{"compound": "cubic CrFeCoSi", "space_group": "F-43m", "method": "PBEsol", "E_form [eV per atom]": -0.28}
{"compound": "hexagonal SnMoS2Se2", "space_group": "P-6m2", "method": "vdW-DF3-opt2", "E_form [eV per atom]": -0.42}
{"compound": "rhombohedral LaPt4Al3", "space_group": "R-3m", "method": "SG4", "E_form [eV per atom]": -1.05}
{"compound": "TiPt5", "space_group": "Cmmm", "method": "r2SCAN", "E_form [eV per atom]": -0.67}
{"compound": "AuCu2Zn", "space_group": "I-4m2", "method": "PBEsol", "E_form [eV per atom]": -0.13}
{"compound": "orthorhombic BaMgSe2", "space_group": "Cmcm", "method": "AM05", "remark": "doubtful: it includes the strain energy of another functional's geometry", "E_form [eV per atom]": -1.71}
{"compound": "orthorhombic ordered W0.25Mo0.75N", "space_group": "Pmm2", "method": "mBEEF", "remark": "doubtful: it includes the strain energy of another functional's geometry", "E_form [eV per atom]": -0.20}
{"compound": "tetragonal ZrVGa", "space_group": "I4/mmm", "method": "r2SCAN", "E_form [eV per atom]": -0.45}
{"compound": "trigonal SrZnAsH", "space_group": "P3m1", "method": "LDA", "E_form [eV per atom]": -0.79}
{"compound": "orthorhombic VNb2CN2", "space_group": "Amm2", "method": "PET-OMat-S (machine-learned potential)", "E_form [eV per atom]": -0.84}
{"compound": "AgAuCdSiS4", "space_group": "I-4", "method": "PET-OMat-S (machine-learned potential)", "E_form [eV per atom]": -0.38}
{"compound": "tetragonal MgTiAgIn", "space_group": "P4mm", "method": "vdW-DF", "E_form [eV per atom]": -0.05}
{"compound": "orthorhombic LuAt3", "space_group": "Cmcm", "method": "rVV10", "E_form [eV per atom]": -1.20}
{"compound": "orthorhombic In3Al2P4N", "space_group": "Imm2", "method": "PET-OMAD-S (machine-learned potential)", "E_form [eV per atom]": -0.29}
{"compound": "rhombohedral BaPdInGa", "space_group": "R3m", "method": "PBEsol", "E_form [eV per atom]": -0.55}
{"compound": "tetragonal BaMgNF", "space_group": "P4/nmm", "method": "r2SCAN", "E_form [eV per atom]": -2.00}